Simulation summary

iron oxide Fe2O3 (R-3c), ε_[0001] = -3%, uniaxial / GGA-PBE / electronic density of states near the Fermi level (within about 0.2 eV) 0.791 states/eV per atom / electron spin polarization in an energy window around EF -99.27 % / largest local spin magnetic moment μ_spin 0.941 μB / E_strain 5.680 meV atom⁻¹ / uniaxial stress σ (positive in tension) -6.731 GPa [measured: unstrained Fe2O3 (α, R-3c): ordered moment = 4.9 μB (for Fe)]